amorphous SiO₂ dried to 1.4 free OH per nm², with strained Si atoms exposed, reaction O-H* + HfCl4 → O-HfCl3* + HCl at a full inhibitor layer of aniline (bound by aniline → C6H6N* + H*; 1.4 per nm²), less one molecule per cell,, 1.45 nm² surface unit cell, gas-phase pressure of 10 Pa; transition-state theory on rev-vdW-DF2//r²SCAN+rVV10 (remark: not checked against measurements; one patch of a glass that a learned potential made; the slab has a lower form; with estimated vibrations); lg(k/s⁻¹) for the reaction starting from the adsorbed state, 250 °C 2.5